distorted form of the adsorbate-free c-TaN(100) surface, surface Ta atom (bonded to 5 N, and to C of the adsorbate; 0.5 Å below the adsorbate-free surface's top heavy atom) beside reacted CH3F (split into CH3 (on Ta) and F (on Ta)), adsorption density 0.65 nm⁻² by r²SCAN ΔSCF on r²SCAN+rVV10 geometries (remark: its lab check passed, but had no case like this; the thin slab distorts; the surface is metastable, as it has a lower form; the slab is probably too thin, so it may be 0.4 eV off; other products may be lower) => binding energy offset of the tantalum 4f7/2 photoemission peak from the substrate's own peak -0.22 eV, Ta 4f7/2 core-level shift excluding final-state screening, relative to the same line of the substrate -0.38 eV, final-state component of the Ta 4f7/2 CLS (referenced to the substrate line) 0.16 eV